| compound | system | method | remark | log10 of the uptake rate on oxidised Mo over that on SiO2 (150 °C) | log10 of the uptake rate on oxidised Mo over that on SiO2 (250 °C) | log10 of the uptake rate on oxidised Mo over that on SiO2 (350 °C) |
|---|---|---|---|---|---|---|
| amorphous MoO3 with 4.1 OH per nm² (a model of molybdenum's native oxide) versus amorphous SiO2 with 4.1 OH per nm² | initial uptake of HfCl4 after the inhibitor butanethiol (100 Pa; a layer with a one-molecule gap in each cell wherever it stays), precursor at 10 Pa | transition-state theory on r2SCAN+rVV10 (no better than guessing on published processes) | this method missed its lab check on sticking probabilities; first steps on ideal surfaces, not a film's selectivity; one patch of a glass that a learned potential made; the slab has a lower form; this approach missed its lab check on selectivity | 0.0 | -0.1 | -0.2 |